Computed values

| compound | case | functional | remark | result | lab value |
|---|---|---|---|---|---|
| stannite-type Cu₂CdSiTe₄ | vanadium incorporated on the Cd sublattice, 1 in 4 | DFT (r2SCAN) | doubtful: the run may have ended in a false, metastable or unconverged electronic or spin state | energy of substitution 0.88 eV | - |
| cubic scandium nitride | - | DFT (PBEsol) | - | length of lattice vector a 4.473 Å | a = 4.505 Å (NaCl type) |